{"compound": "SiO2 on (001) silicon", "system": "Si dangling bond (backed by three Si, a model of the Pb1 centre) with added H near the interface, in the silicon, 0.7 Å away from interface 2", "method": "HISS", "remark": "one site in one model; a lower structure may be missing; the same calculation in HSE06 missed its lab check", "hydrogen binding energy (positive when bound, relative to the free atom) for a charge-conserving reaction at q = 0 [eV]": 3.54, "binding energy Eb with respect to a free H atom (EF at the Si VBM, Eb > 0 if bound) [eV]": 3.54, "Eb vs. free H atom (EF at Si midgap, positive if bound) [eV]": 3.54, "energy gained on binding a free hydrogen atom when the Fermi level lies at the conduction band minimum of silicon [eV]": 3.42}
{"compound": "adsorbed RuO4 on a hydroxylated monoclinic HfO2(-111) slab with 2.3 terminal OH, 2.3 bridging OH and 2.3 H2O per square nanometre", "system": "non-dissociative adsorption, θ = 0.76 nm⁻²", "method": "rev-vdW-DF2//r2SCAN+rVV10", "remark": "not checked against measurements; a bond of the surface opens", "adsorption energy (negative if bound) [eV]": -0.63}